Compound & Space group & System & Method & Remark & Result \\
\hline
Fe$_2$RuTi & P4/mmm & - & DFT (PBEsol) & not the ground state & electronic density of states near the Fermi level (within about 0.2 eV) 1.238 states/eV per atom; average band velocity magnitude at E$_F$ 2.775 10⁵ m/s; DOS spin polarization near E$_F$ -22.02 %; largest single-site spin moment (m$_{max}$) 1.876 μ_B; magnetocrystalline anisotropy energy (positive for an easy axis) -0.155 meV per atom; K$_u$ -1.980 MJ/m³ \\
Al$_4$RhCo$_3$ & Im-3m & - & DFT (PBEsol) & - & electronic density of states near the Fermi level (within about 0.2 eV) 0.412 states/eV per atom; polycrystalline shear modulus in the Voigt-Reuss-Hill approximation 116.5 GPa; Hill-averaged Young's modulus 292.1 GPa; second-order elastic constant C$_{11}$ 313.1 GPa; second-order elastic constant C$_{12}$ 139.6 GPa; second-order elastic constant C$_{44}$ 142.0 GPa \\
Sn$_2$Y$_3$Mg & P4/mmm & on the lattice of MgY3Ga2 & DFT (PBEsol) & - & electronic density of states near the Fermi level (within about 0.2 eV) 0.520 states/eV per atom; second-order elastic constant C$_{11}$ 83.88 GPa; second-order elastic constant C$_{12}$ 90.86 GPa; second-order elastic constant C$_{13}$ 79.53 GPa; second-order elastic constant C$_{33}$ 107.6 GPa; second-order elastic constant C$_{44}$ 38.84 GPa \\
Ni$_2$NpSi$_2$ & I4/mmm & - & HSE06 hybrid DFT & not the ground state & electronic density of states near the Fermi level (within about 0.2 eV) 0.484 states/eV per atom; DOS spin polarization near E$_F$ -28.52 %; largest single-site spin moment (m$_{max}$) 3.135 μ_B \\
NiLa & P6$_3$/mmc & - & DFT-LDA & - & electronic density of states near the Fermi level (within about 0.2 eV) 0.927 states/eV per atom; average band velocity magnitude at E$_F$ 3.713 10⁵ m/s \\
Rh$_3$Pt$_3$Ti$_2$ & R-3m & - & r2SCAN meta-GGA & - & electronic density of states near the Fermi level (within about 0.2 eV) 0.566 states/eV per atom \\
Mo$_3$Al & Immm & - & LAK & - & electronic density of states near the Fermi level (within about 0.2 eV) 0.689 states/eV per atom; average band velocity magnitude at E$_F$ 4.025 10⁵ m/s \\
MoSnS$_2$Se$_2$ & Pm & at 2 GPa & BEEF-vdW & - & electronic density of states near the Fermi level (within about 0.2 eV) 0.355 states/eV per atom \\
NiPt$_2$Lu & P4/mmm & - & r2SCAN meta-GGA & - & electronic density of states near the Fermi level (within about 0.2 eV) 0.580 states/eV per atom; average band velocity magnitude at E$_F$ 3.589 10⁵ m/s; DOS spin polarization near E$_F$ -65.39 %; polycrystalline shear modulus in the Voigt-Reuss-Hill approximation 84.07 GPa; Hill-averaged Young's modulus 218.7 GPa; second-order elastic constant C$_{11}$ 261.2 GPa \\
CoVAl & I4mm & on the lattice of CoFeAl & revTPSS & - & electronic density of states near the Fermi level (within about 0.2 eV) 0.916 states/eV per atom; average band velocity magnitude at E$_F$ 2.567 10⁵ m/s \\
RbGeO & I4/mmm & at 1 GPa & optB88-vdW & - & electronic density of states near the Fermi level (within about 0.2 eV) 0.186 states/eV per atom \\
Au$_3$Ta & I4/mmm & - & DFT (PBEsol) & - & electronic density of states near the Fermi level (within about 0.2 eV) 0.367 states/eV per atom; average band velocity magnitude at E$_F$ 5.493 10⁵ m/s; polycrystalline shear modulus in the Voigt-Reuss-Hill approximation 57.02 GPa; Hill-averaged Young's modulus 156.8 GPa; second-order elastic constant C$_{11}$ 273.7 GPa; second-order elastic constant C$_{12}$ 152.4 GPa \\
CoFeTaTi & F-43m & - & r2SCAN meta-GGA & - & electronic density of states near the Fermi level (within about 0.2 eV) 0.601 states/eV per atom; average band velocity magnitude at E$_F$ 3.357 10⁵ m/s; DOS spin polarization near E$_F$ 61.70 %; polycrystalline shear modulus in the Voigt-Reuss-Hill approximation 85.85 GPa; Hill-averaged Young's modulus 223.0 GPa; second-order elastic constant C$_{11}$ 307.7 GPa \\
NiCoFe$_5$ & R3m & +3% biaxial strain in the (10-10) plane & r2SCAN meta-GGA & - & electronic density of states near the Fermi level (within about 0.2 eV) 0.728 states/eV per atom; DOS spin polarization near E$_F$ -64.84 %; largest single-site spin moment (m$_{max}$) 2.800 μ_B \\
In3Sn4 & C2/m & on the lattice of Au3Sn4 & OFR2 & - & electronic density of states near the Fermi level (within about 0.2 eV) 0.433 states/eV per atom \\
Ta2Rh3 & I4/mmm & - & WC & - & electronic density of states near the Fermi level (within about 0.2 eV) 0.644 states/eV per atom \\